{"formula": "barium telluride", "sg": "No. 194", "xc": "r2SCAN shifted to the HSE06 gap+SOC", "long-wavelength index of refraction": 2.31, "high-frequency relative permittivity": 5.35, "real refractive index (589 nm)": 2.52, "long-wavelength refractive-index anisotropy": 0.043, "birefringence value (Δn) at λ = 589 nm": 0.034, "direct absorption edge (α = 1 μm⁻¹) [eV]": 2.55, "experiment": "BaTe (Fm-3m): refractive index 2.44 (at 589 nm); BaTe (rock-salt, Fm-3m): electronic permittivity 5.66"}
{"formula": "SrCuMg(PO₄)₂", "sg": "No. 2", "xc": "r2SCAN shifted to the HSE06 gap", "long-wavelength index of refraction": 1.66, "high-frequency relative permittivity": 2.74, "real refractive index (589 nm)": 1.67, "long-wavelength refractive-index anisotropy": 0.057, "birefringence value (Δn) at λ = 589 nm": 0.064, "reciprocal dispersive power": 61}
{"formula": "AgPu(SO₄)₂", "sg": "No. 12", "xc": "r2SCAN shifted to the HSE06 gap", "long-wavelength index of refraction": 1.66, "high-frequency relative permittivity": 2.77, "real refractive index (589 nm)": 1.68, "long-wavelength refractive-index anisotropy": 0.033, "birefringence value (Δn) at λ = 589 nm": 0.034, "reciprocal dispersive power": 65}
{"formula": "Na2Pb3UTe6", "sg": "C2/m", "xc": "r2SCAN+rVV10 shifted to the HSE06 gap", "long-wavelength index of refraction": 3.11, "high-frequency relative permittivity": 9.69, "real refractive index (589 nm)": 3.67, "long-wavelength refractive-index anisotropy": 0.151, "birefringence value (Δn) at λ = 589 nm": 0.283, "direct absorption edge (α = 1 μm⁻¹) [eV]": 1.57}
{"formula": "TlAg(SO₄)₂", "sg": "No. 12", "xc": "r2SCAN shifted to the HSE06 gap", "long-wavelength index of refraction": 1.82, "high-frequency relative permittivity": 3.30, "real refractive index (589 nm)": 1.90, "long-wavelength refractive-index anisotropy": 0.093, "birefringence value (Δn) at λ = 589 nm": 0.160, "direct absorption edge (α = 1 μm⁻¹) [eV]": 2.80}
{"formula": "SmInSnBr6", "sg": "P312", "xc": "r2SCAN+rVV10 shifted to the HSE06 gap", "long-wavelength index of refraction": 2.10, "high-frequency relative permittivity": 4.42, "real refractive index (589 nm)": 2.22, "long-wavelength refractive-index anisotropy": 0.050, "birefringence value (Δn) at λ = 589 nm": 0.060, "reciprocal dispersive power": 12}
{"formula": "NbSbO₄", "sg": "No. 2", "xc": "r2SCAN shifted to the HSE06 gap", "long-wavelength index of refraction": 2.25, "high-frequency relative permittivity": 5.06, "real refractive index (589 nm)": 2.33, "long-wavelength refractive-index anisotropy": 0.100, "birefringence value (Δn) at λ = 589 nm": 0.111, "reciprocal dispersive power": 20, "experiment": "NbSbO4 (stibiocolumbite, Pna21): refractive index 2.3977 (single crystal, at 589 nm, least principal value)"}
{"formula": "Rb3Rh2H9", "sg": "P63/mmc", "xc": "r2SCAN shifted to the HSE06 gap", "long-wavelength index of refraction": 1.78, "high-frequency relative permittivity": 3.18, "real refractive index (589 nm)": 1.83, "long-wavelength refractive-index anisotropy": 0.186, "birefringence value (Δn) at λ = 589 nm": 0.218, "reciprocal dispersive power": 22}